First-principles data

* copper(I) selenide in P-3m1: r²SCAN density 7.292 g/cm³, mean distance to the nearest neighbour 2.496 Å, lattice constant a 3.796 Å, lattice constant c 3.761 Å, mean distance from the Cu site to its 6 nearest neighbours 2.541 Å [experiment: Cu2Se (cubic, Fm-3m): density 6.749 g/cm³ (303 K)]